Calculated properties

Within r²SCAN+rVV10, Cs2 P2 S6 [Immm] is found to have a highest principal lattice thermal conductivity (LTC) at room temperature from an r2SCAN phonon BTE calculation of 1.08 W m-1 K-1.

Within r2SCAN, TlTmTe2 [R-3m] is found to have a highest principal lattice thermal conductivity (LTC) at room temperature from an r2SCAN phonon BTE calculation of 1.05 W m-1 K-1.

Within r2SCAN, orthorhombic ZnSnN2 [Pna21] is found to have a highest principal lattice thermal conductivity (LTC) at room temperature from an r2SCAN phonon BTE calculation of 46.81 W m-1 K-1.

Within r2SCAN, Ba2 N2 Zn1 [I4/mmm] is found to have a highest principal lattice thermal conductivity (LTC) at room temperature from an r2SCAN phonon BTE calculation of 3.27 W m-1 K-1.

Within r²SCAN+rVV10, Gd1 Sb1 Te3 [Pnma] (temperature: 300) (remark: without scattering by spins) is found to have a highest principal lattice thermal conductivity (LTC) at room temperature from an r2SCAN phonon BTE calculation of 1.75 W m-1 K-1, a directionally averaged lattice thermal conductivity κl at room temperature for a monoisotopic composition (Peierls–Boltzmann equation, r2SCAN) of 1.14 W m-1 K-1, an a-axis lattice thermal conductivity at room temperature (r2SCAN, phonon BTE) of 0.68 W m-1 K-1, a lattice contribution to the thermal conductivity along b at room temperature (Boltzmann transport, r2SCAN meta-GGA) of 1.75 W m-1 K-1 and a κL along c at room temperature (r2SCAN-BTE) of 0.96 W m-1 K-1.

Within r2SCAN, Al1 Cu2 In1 Se4 [I-4] is found to have a highest principal lattice thermal conductivity (LTC) at room temperature from an r2SCAN phonon BTE calculation of 5.23 W m-1 K-1.

Within r2SCAN, Cd3ZnS4 [I-42m] is found to have a highest principal lattice thermal conductivity (LTC) at room temperature from an r2SCAN phonon BTE calculation of 9.90 W m-1 K-1.

zircon-type ScVO4 [I41/amd] was studied in r2SCAN, where its highest principal lattice thermal conductivity (LTC) at room temperature from an r2SCAN phonon BTE calculation equals 3.96 W m-1 K-1.

Cd2ZnTe2S [Cmc21] was studied in r²SCAN+rVV10, where its highest principal lattice thermal conductivity (LTC) at room temperature from an r2SCAN phonon BTE calculation equals 3.80 W m-1 K-1.

Within r2SCAN, O4 Si1 Sr2 [Imma] is found to have a highest principal lattice thermal conductivity (LTC) at room temperature from an r2SCAN phonon BTE calculation of 2.92 W m-1 K-1.

Ba2 Lu2 O5 [Ima2] was studied in r2SCAN, where its highest principal lattice thermal conductivity (LTC) at room temperature from an r2SCAN phonon BTE calculation equals 2.65 W m-1 K-1.

Within r2SCAN, Zn2V2O7 [P21/c] (temperature: 300, grain: 50) is found to have a highest principal lattice thermal conductivity (LTC) at room temperature from an r2SCAN phonon BTE calculation of 3.51 W m-1 K-1, a directionally averaged lattice thermal conductivity κl at room temperature for a monoisotopic composition (Peierls–Boltzmann equation, r2SCAN) of 3.16 W m-1 K-1, a Γ_4ph/Γ_total of heat-carrying phonons at room temperature (r2SCAN, BTE) of 6.1 %, a phonon mean free path at 50% cumulative lattice thermal conductivity at room temperature (BTE, r2SCAN) of 30.2 nm, an a-axis lattice thermal conductivity at room temperature (r2SCAN, phonon BTE) of 2.97 W m-1 K-1 and a lattice contribution to the thermal conductivity along b at room temperature (Boltzmann transport, r2SCAN meta-GGA) of 3.51 W m-1 K-1.

Hf3 O8 Sn1 [P2] was studied in r2SCAN, where its highest principal lattice thermal conductivity (LTC) at room temperature from an r2SCAN phonon BTE calculation equals 13.13 W m-1 K-1 and its increase in κL from natural abundance to isotopically pure at room temperature in r2SCAN equals 0.61 %.

K1 O4 Sr1 V1 [P212121] was studied in r²SCAN+rVV10, where its highest principal lattice thermal conductivity (LTC) at room temperature from an r2SCAN phonon BTE calculation equals 1.92 W m-1 K-1.

Within r2SCAN, Ho2C2Te [C2/c] (temperature: 300, grain: 1) (remark: without scattering by electrons; metallic, and in good metals electrons carry most of the heat; the lattice part leaves out scattering by electrons, so may be too high) is found to have a highest principal lattice thermal conductivity (LTC) at room temperature from an r2SCAN phonon BTE calculation of 2.75 W m-1 K-1, a directionally averaged lattice thermal conductivity κl at room temperature for a monoisotopic composition (Peierls–Boltzmann equation, r2SCAN) of 2.23 W m-1 K-1, an a-axis lattice thermal conductivity at room temperature (r2SCAN, phonon BTE) of 2.52 W m-1 K-1, a lattice contribution to the thermal conductivity along b at room temperature (Boltzmann transport, r2SCAN meta-GGA) of 1.80 W m-1 K-1 and a κL along c at room temperature (r2SCAN-BTE) of 2.18 W m-1 K-1.

rock-salt MgS [Fm-3m] was studied in r²SCAN+rVV10, where its highest principal lattice thermal conductivity (LTC) at room temperature from an r2SCAN phonon BTE calculation equals 19.05 W m-1 K-1 and its κL enhancement of the isotopically pure crystal over natural abundance at room temperature in r2SCAN with van der Waals interactions equals 5.9 %.

chalcopyrite ZnSiP2 was studied in r2SCAN, where its highest principal lattice thermal conductivity (LTC) at room temperature from an r2SCAN phonon BTE calculation equals 27.85 W m-1 K-1.

Within r2SCAN, O9 Ta3 Y1 [P21/m] (temperature: 300) is found to have a highest principal lattice thermal conductivity (LTC) at room temperature from an r2SCAN phonon BTE calculation of 8.78 W m-1 K-1, a directionally averaged lattice thermal conductivity κl at room temperature for a monoisotopic composition (Peierls–Boltzmann equation, r2SCAN) of 7.26 W m-1 K-1, a Γ_4ph/Γ_total of heat-carrying phonons at room temperature (r2SCAN, BTE) of 4.0 %, a phonon mean free path at 50% cumulative lattice thermal conductivity at room temperature (BTE, r2SCAN) of 34.2 nm, an a-axis lattice thermal conductivity at room temperature (r2SCAN, phonon BTE) of 6.69 W m-1 K-1 and a lattice contribution to the thermal conductivity along b at room temperature (Boltzmann transport, r2SCAN meta-GGA) of 8.78 W m-1 K-1.

As1 B1 Cs3 P1 [Cc] was studied in r2SCAN, where its highest principal lattice thermal conductivity (LTC) at room temperature from an r2SCAN phonon BTE calculation equals 0.41 W m-1 K-1.

Ge1 K1 S4 Y1 [P21] was studied in r2SCAN, where its highest principal lattice thermal conductivity (LTC) at room temperature from an r2SCAN phonon BTE calculation equals 1.33 W m-1 K-1.

Ge1 O3 Si1 [R-3] was studied in r²SCAN+rVV10, where its highest principal lattice thermal conductivity (LTC) at room temperature from an r2SCAN phonon BTE calculation equals 28.16 W m-1 K-1.

Within r2SCAN, Ag1 La1 O1 Se1 [P4/nmm] is found to have a highest principal lattice thermal conductivity (LTC) at room temperature from an r2SCAN phonon BTE calculation of 2.32 W m-1 K-1.

Within r2SCAN, B4 Ga8 O18 [Cm] is found to have a highest principal lattice thermal conductivity (LTC) at room temperature from an r2SCAN phonon BTE calculation of 7.35 W m-1 K-1.

Within r2SCAN, Be3 Hg1 Te4 [P-43m] is found to have a highest principal lattice thermal conductivity (LTC) at room temperature from an r2SCAN phonon BTE calculation of 6.60 W m-1 K-1 and an increase in κL from natural abundance to isotopically pure at room temperature in r2SCAN of 4.0 %.